## RuInO4 (P21/c), +3% biaxial strain in the (001) plane, other dimensions held
DFT (PBEsol) results
D(E) averaged from about 0.4 eV below to about 0.4 eV above E_F: 0.611 states/eV per atom
spin polarisation near the Fermi level: -6.18 %
largest local spin magnetic moment μ_spin: 0.710 Bohr magnetons

## trigonal InB2NSb2 (P3m1), cell parameters taken from GaB2NSb2
DFT (r2SCAN) results
C33: 305.6 GPa
C44: 45.41 GPa
Poisson's ratio (Hill): 0.298
speed of sound (longitudinal, polycrystalline): 5.906 km/s
shear sound speed (polycrystalline): 3.167 km/s
Debye temperature from elastic constants: 415.9 K

## monoclinic Bi2YS4Cl (C2/m), cell parameters taken from Bi2InS4Cl
vdW-DF3-opt1 results
electron effective mass: 0.24 mₑ

## tetragonal Sc2MnGa (P4/mmm)
DFT (PBEsol) results
lowest zone-centre optic mode frequency (negative when imaginary): 137.2 cm^-1